Computed values

Q: What does DFT (r2SCAN) give for CaFeSi2 (P21/m, #11)?
A: The logarithmic volume derivative of the magnetic moment is 2.25 and the incompressibility K is 86.1 GPa.

Task: estimate the DFT (r2SCAN) result for Hf2Ni2Ir4B (I4/mmm, #139).
Answer: logarithmic volume derivative of the magnetic moment 3.49 and incompressibility K 260 GPa

Task: estimate the DFT (r2SCAN) result for Cu2NiSbS4 (I-42m, #121).
Answer: logarithmic volume derivative of the magnetic moment 3.02 and incompressibility K 70.6 GPa

Task: estimate the DFT (r2SCAN) result for LaGe (Pnma, #62).
Answer: logarithmic volume derivative of the magnetic moment 0.81 and incompressibility K 67.1 GPa